DFT results

Formula & Case & Method & Remark & Result \\
\hline
amorphous SiO$_2$ with an orthorhombic Hf$_{0.5}$Zr$_{0.5}$O$_2$(100) overlayer & O atom (bonded to 2 Zr at 2.04 to 2.17 Å and 1 Hf at 2.15 Å; 2.4 Å from the defect's centre; 1.9 Å into the orthorhombic Hf0.5Zr0.5O2 from the interface) at interstitial H (charge -1; 0.4 Å into the amorphous SiO2 from the interface) in a stack & r2SCAN ΔSCF on HSE06 geometries & atoms' shifts narrowly missed their lab check; one small model of the interface; the alloy is an ordered stand-in & core-level O 1s binding-energy shift (relative to the mean line inside the orthorhombic Hf0.5Zr0.5O2 without the defect) -0.35 eV \\
SiO_ads → O_ads + Si_ads on the (0001) surface of ruthenium & - & r2SCAN+rVV10//rev-vdW-DF2 & the same calculation in rev-vdW-DF2 missed its lab check & energy barrier for the surface reaction from the adsorbed initial state 0.72 eV; transition-state energy referenced to the vapour-phase reactant -2.57 eV \\
bare Cu(111) & reaction RuO4 → RuO3* + O* at a full inhibitor layer of 3-hexyne (bound by hexyne → C6H9* + ½ H2; 2.7 per nm²), less one molecule per cell,, 1.48 nm² cell & rev-vdW-DF2//r2SCAN+rVV10 & not checked against measurements & transition-state energy relative to the separated reactants -2.36 eV; activation barrier relative to the adsorbed state 0.08 eV; change in transition-state energy due to the inhibitor (inhibited − uninhibited, most favorable site on each) -0.57 eV; energy of the adsorbed products relative to the separated reactants -2.52 eV \\
amorphous Al$_2$O$_3$/amorphous InGaZnO$_4$ heterostructure & Ga atom (bonded to 4 O at 1.83 to 1.89 Å; 2.6 Å from the defect's centre; 0.8 Å into the amorphous InGaZnO4 from the interface) at an O vacancy with added 2 H (charge +4; 1.8 Å into the amorphous InGaZnO4 from the interface) in a stack & HSE06 ΔSCF & atoms' shifts narrowly missed their lab check; one small model of the interface; includes a wider rearrangement of the stack; atoms move off their sites; the passivant doesn't stay bonded at the defect; the defect has rebonded away from its first site & Ga 2p core-level shift with respect to the mean binding energy in the interior of a-InGaZnO$_4$ without the defect 1.05 eV \\